DFT results

Compound, Case, Theory, Remark, O K-edge absorption onset at a cross section of 0.25 Mb [eV], "O K-edge XAS intensity-weighted average energy (IWAE, 528–548 eV) [eV]", 1st peak energy in O K-XANES (of 3 peaks) [eV], Position of the 2nd of 3 oxygen K-edge absorption peaks [eV], Position of the 3rd of 3 oxygen K-edge X-ray absorption peaks [eV]
InGaZnO4 (amorphous), "O atom (neighbours Ga at 1.83 Å (which has 4 O), Zn at 2.00 Å (4 O), In at 2.05 Å (4 O)), defect-free, quenched sample 7, rearranged to a lower form, 1 eV broadening, energy scale calibrated to ZnO's measured peak", r2SCAN with half a core hole, such values missed their lab check; a learned potential made the glass, 531.68, 538.73, 534.1, 536.4, 545.4